Computed values

Compound  Space group  Case  Functional  Volume [A^3/atom]
tetragonal Ge4C  No. 119  -  DFT-PBE  19
trigonal Pb3SiS  No. 156  at 2 GPa  DFT-PBEsol  26
trigonal ordered SnS1.6Se0.4  No. 164  P-3m1 order with 10% unlike pairs  PBE+D3(BJ)  23
cubic RuSi2  No. 225  -  MACE-MPA-0 (machine-learned potential)  15
cubic SnAgCoMn  No. 216  -1.6% uniaxial strain along [111]  SevenNet-l3i5 (machine-learned potential)  16
HfVO4  P21  -  DFT-PBE  11
hexagonal Nb5C6  No. 193  -  DFT-PBEsol  12
monoclinic zinc thiogallate (ZnGa2S4)  No. 5  -  PET-MAD-S 1.6 (machine-learned potential)  21